Calculated properties

r²SCAN gives LiVOsPb in F-43m a volume of 16 Å³/atom.
r²SCAN gives InCrO2 in R-3m (biaxial ε_∥ = +0.5%, (11-20) plane) a volume of 13 Å³/atom.
GGA-PBEsol gives Al6P4AsSb in P3m1 a volume of 22 Å³/atom.
rVV10 predicts that SbPTeSe2 in Cm has a volume of 28 Å³/atom.
DFT-LDA predicts that B4P3N in Imm2 (+2% biaxial strain in the (010) plane) has a volume of 15 Å³/atom.
AM05 gives wurtzite Si0.5Ge0.5 in P6_3mc a volume of 22 Å³/atom.
MACE-MPA-0 (machine-learned potential) predicts that LaCoAl5 in P4/mmm (at 6 GPa) has a volume of 17 Å³/atom.
rigid-ion Morse (force field) predicts that ordered Mg0.5Zn0.5O in R-3m ([0001] axis strained uniaxially by +1.6%) has a volume of 9 Å³/atom.
GGA-PBEsol gives Cu2ZnI4 in I-42m ([100] axis strained uniaxially by +2%) a volume of 30 Å³/atom.
GGA-PBEsol gives KIrTe2 in P-3m1 a volume of 28 Å³/atom.
HSE gives Ti5TaAl2C4 in P3m1 a volume of 13 Å³/atom.
GGA-PBEsol gives Sr6Ca2N4Se in R3m a volume of 26 Å³/atom.